DFT results

monoclinic TaWMo$_3$S$_{10}$ in Cm, #8, two-dimensional structure, 1 layer by r²SCAN+D3(BJ) -> mean nearest-neighbour distance 2.407 Å, distance between the outermost atomic planes 3.121 Å, a-axis length 3.212 Å, length of lattice vector b 27.84 Å
trigonal Co$_3$PdNi$_2$ in P3m1, #156, (11$\bar{2}$0) face, 7.6 Å film by r2SCAN -> mean nearest-neighbour distance 2.375 Å, height difference between the highest and lowest nuclei in the film 7.029 Å, minimum nearest-neighbour distance 2.298 Å
orthorhombic Sc$_2$Ag$_2$Al in Cmmm, #65, (110) face, 12.6 Å film by r2SCAN -> mean nearest-neighbour distance 2.784 Å, height difference between the highest and lowest nuclei in the film 11.12 Å, minimum nearest-neighbour distance 2.668 Å
orthorhombic PuNiC$_2$ in Amm2, #38, (010) face, 6.8 Å film by PBEsol -> mean nearest-neighbour distance 1.795 Å, height difference between the highest and lowest nuclei in the film 5.684 Å, minimum nearest-neighbour distance 1.352 Å
Au8InSn2 in C2/m, (100) surface, 14.7 Å film by PBEsol -> mean nearest-neighbour distance 2.847 Å, height difference between the highest and lowest nuclei in the film 13.62 Å, minimum nearest-neighbour distance 2.781 Å
trigonal Th$_2$N$_2$Se in P$\bar{3}$m1, #164, (11$\bar{2}$0) face, 6.0 Å film by HSE06 -> mean nearest-neighbour distance 2.420 Å, height difference between the highest and lowest nuclei in the film 4.312 Å, minimum nearest-neighbour distance 2.213 Å
rhombohedral MgSc$_4$AgZn$_2$ in R$\bar{3}$m, #166, (11$\bar{2}$0) face, 7.2 Å film by r2SCAN -> mean nearest-neighbour distance 2.861 Å, height difference between the highest and lowest nuclei in the film 5.545 Å, minimum nearest-neighbour distance 2.781 Å
tetragonal CaRh$_2$GaSi in I4mm, #107, (100) face, 6.2 Å film by r2SCAN -> mean nearest-neighbour distance 2.496 Å, height difference between the highest and lowest nuclei in the film 4.344 Å, minimum nearest-neighbour distance 2.271 Å